DFT results

Within TM, N7Nb3Ta2V2 (P3m1, No. 156) is found to have a ΔHf of -1.24 eV atom⁻¹. Pd2SnTi (I4/mmm, No. 139) was studied in TM (remark: doubtful: it includes the strain energy of another functional's geometry), where its ΔHf equals -0.69 eV atom⁻¹. Cd4Hg3S6Se (Cm, No. 8) was studied in PBEsol, where its ΔHf equals -0.45 eV atom⁻¹. Hf2In5Zn2Zr2 (Pm, No. 6) was studied in rVV10 (remark: doubtful: it includes the strain energy of another functional's geometry), where its ΔHf equals -0.18 eV atom⁻¹. Within r2SCAN, Hg2S2Se2TeZn3 (Pm, No. 6) is found to have a ΔHf of -0.52 eV atom⁻¹. OSc2Zr (Cmmm, No. 65) was studied in PBEsol, where its ΔHf equals -1.53 eV atom⁻¹. Within PBEsol, Co3Fe2Mn2 (Imm2, No. 44) (remark: doubtful) is found to have a ΔHf of 0.03 eV atom⁻¹. Within PET-OMat-S (machine-learned potential), Cu6NiPt5 (Immm, No. 71) is found to have a ΔHf of -0.10 eV atom⁻¹.